clean GaN(10-10) surface, recoil ejection of N from the surface, N bonded to 4 Ga atoms of the slab and 0.91 Å lower than the highest atom, initial velocity along the outward normal, 0.99 nm² supercell, T = 0 K
functional: r2SCAN
mean length of its N–Ga bonds with the surface prior to the kick: 1.94 angstrom
QTAIM charge of the kicked N atom prior to the kick: -1.57 e
average Bader charge on the bonded Ga neighbours prior to recoil: 1.55 e